Simulation summary

formula & case & method & remark & magnitude of the vacuum-level offset between the two faces [eV] \\
\hline
slab model of the tetragonal ZrO2 (001) surface (P42/nmc, free-standing, 6 cation layers) & hkl in the 3.6 × 3.6 × 5.2 Å cell setting, 2 HCl/26 Å² adsorbed on each face & PBEsol on r²SCAN+rVV10 geometries & not checked against measurements; sensitive to the arrangement of H & 0.00 \\
slab model of the tetragonal Hf0.5Zr0.5O2 (001) surface (P42/nmc, free-standing, 6 cation layers) & indices in the a, b, c = 3.6, 3.6, 5.2 Å setting, Hf/Zr alternating plane by plane, after adsorption of 2 H2O per side per 26 Å² cell & r²SCAN on r²SCAN+rVV10 geometries & not checked against measurements; it may have no barrier to the lower form; sensitive to the arrangement of H; only metastable & 0.00 \\
substrate-free HfO2 film with a thickness of 8 cation layers, cut parallel to the (110) plane of the polar Pca21 crystal & c-axis polarization, NH-for-O substitution on both sides of the slab (3 per side, cell area 36 Å²) & PBEsol on r²SCAN+rVV10 geometries & not checked against measurements; sensitive to the arrangement of H & 0.01 \\